{"compound": "S at the Σ19 (116)[1-10] STGB in bcc Mo", "system": "solute coverage of one atom per 0.61 nm²", "method": "DFT-r2SCAN", "remark": "not checked against measurements", "free-surface segregation energy from a substitutional site in bulk Mo (negative if bound) (solute left where the cleavage finds it) [eV]": -4.57}